Calculations on Sc2GaSi (Amm2) with r2SCAN yield an absorption cross section per unit volume of a small sphere in water from 400 to 700 nm of 15 μm²/μm³ and an absorption cross section per unit volume of a small sphere in water from 700 to 1350 nm of 7.9 μm²/μm³.